CoCrF6 in P-1 by r2SCAN+U -> rigidity modulus 43.9 GPa, Young modulus 98.9 GPa, Poisson's ratio ν 0.13, density 4.03 g/cm³, K 38.7 GPa, AU 2.8
CuAgSb in I4/mmm by r²SCAN -> volume-normalised absorption cross-section of a small spherical particle in water over 400–700 nm 18 μm²/μm³, volume-normalised absorption cross-section of a small spherical particle in water over 700–1350 nm 5.6 μm²/μm³
BaCaPt2Sn2 in P-3m1 by HSE -> computed bandgap 0.00 eV
freieslebenite AgPbSbS3 by r²SCAN -> hole effective mass at 15 degrees from the crystallographic a direction 0.62 m_e, hole effective mass at 15° from the c* axis 3.4 m_e, b-axis hole mass mh,b 4.0 m_e
Rb2NaLuI6 in Fm-3m by r2SCAN+rVV10 -> 4p orbital population per Rb atom (occupied states) 6.0, Rb 4p-band center vs. VBM (occupied states) -10.46 eV, 5d orbital population per Lu atom (occupied states) 2.0, 4f orbital population per Lu atom (occupied states) 14, Lu 4f-band center vs. VBM (occupied states) -4.28 eV, 5p orbital population per I atom (occupied states) 5.5
TiVO4 in Cmmm by r2SCAN+U -> splitting between the top valence band and the next same-spin band 0.00 eV
FeCuZn6 in P4/mmm by r²SCAN -> rigidity modulus 46.7 GPa, Young modulus 124 GPa, Poisson's ratio ν 0.32, density 8.09 g/cm³, K 116 GPa, AU 1.2
SrAu11Ga in C2/m by r²SCAN -> electronic DOS at the Fermi energy 0.25 per eV per atom